First-principles data

In-doped Σ11 (113)[1-10] symmetric tilt grain boundary in fcc Rh, one solute atom per 0.84 nm²
functional: DFT (PBEsol)
remark: the same calculation in r2SCAN missed its lab check
min E_seg vs. substitutional solute in bulk Rh (E_seg < 0: segregation favored): -0.38 eV